First-principles data

At the HSE level, rhombohedral Hf₃P₄ (R3̄m) shows a theoretical band gap of 0.0 eV. At the HSE level, MgHg3SeTe3 (R3m) (+1.6% biaxial strain in the (0001) plane) shows a theoretical band gap of 0.2 eV. According to HSE03, Heusler MgNi2In (Fm-3m) has a theoretical band gap of 0.0 eV. According to GGA-PBEsol, chalcopyrite CuAlS₂ (+3% uniaxial strain along [001]) has a theoretical band gap of 1.7 eV. In experiments on unstrained CuAlS2 (chalcopyrite, I-42d), the band gap is 3.49 eV. At the DFT-LDA level, NaAlPH (P63mc) (at 2.5 GPa) shows a theoretical band gap of 1.9 eV. At the PBEsol+D3(BJ) level, tetragonal Rb₂InBr₅ (P4/mmm) shows a theoretical band gap of 1.5 eV. At the HSE level, K3P (P63/mmc) (+3.6% biaxial strain in the (0001) plane, other dimensions held) shows a theoretical band gap of 0.7 eV. At the HSE level, hexagonal ZnTe (P6₄22) (+4.5% shear strain between [0001] and [1-100]) shows a theoretical band gap of 1.3 eV. In experiments on unstrained ZnTe (sphalerite, F-43m), the band gap is 2.25 eV (at Γ). At the r²SCAN level, BaAlNiGe2 (F222) (remark: doubtful: it relaxed to a cell whose proportions differ from the given one's by over 8%) shows a theoretical band gap of 0.0 eV. According to HSE, orthorhombic AgSn₂Te₃ (Immm) (+3% uniaxial strain along [010], other dimensions held) has a theoretical band gap of 0.0 eV. At the MGGAC level, monoclinic Y₂O₃ shows a theoretical band gap of 4.8 eV. When Y2O3 (Ia-3) is measured, the band gap is 5.6 eV (approximate value). According to HSE, orthorhombic Cs₃TaS₂Se₂ (Fmm2) (+1% biaxial strain in the (001) plane) has a theoretical band gap of 3.4 eV.